First-principles data

formula & symmetry & case & method & result \\
\hline
Ca2BiF & No. 14 & La at the Ca position (La_{Ca}), lattice site 4e (0.36, 0.51, 0.22), growth environment where the defect forms most readily & r²SCAN+rVV10 with HSE06 band edges & formation energy for EF in the middle of the band gap 0.26 eV \\
MgAlRhO4 & No. 227 & random solid solution & HSE06 hybrid DFT & calculated SOC-corrected band gap 3.64 eV \\